First-principles data

acetone adsorbed on amorphous SiO2 with 4.1 Si-CH3 per nm², coverage 0.69 per nm², intact
functional: r2SCAN+rVV10
remark: one small patch, and a learned potential made the glass; at best metastable, as a reacted form is lower in r2SCAN+rVV10
E_def,surf: 0.04 eV
deformation energy of the adsorbate: 0.00 eV
interaction energy of the deformed adsorbate and surface: -0.55 eV
adsorption energy contribution from nonlocal vdW correlation: -0.32 eV